monoclinic Bi2Sn2Au3 [No. 12], (110)-oriented surface, 4.0-Å-thick slab by DFT-r2SCAN → γ_surf 0.46 J/m^2
cubic PtRhGe [No. 216], (110)-oriented surface, 4.1-Å-thick slab by DFT (LDA) (remark: doubtful: it includes the strain energy of another functional's geometry) → γ_surf 2.03 J/m^2
tetragonal MoTi2Ge2 [No. 127], (100)-oriented surface, 13.2-Å-thick slab by SOGGA (remark: doubtful: it includes the strain energy of another functional's geometry) → γ_surf 2.59 J/m^2
tetragonal AgAu2Mn [No. 119], (100)-oriented surface, 6.0-Å-thick slab by DFT-HSE06 (remark: doubtful: it includes the strain energy of another functional's geometry) → γ_surf 1.09 J/m^2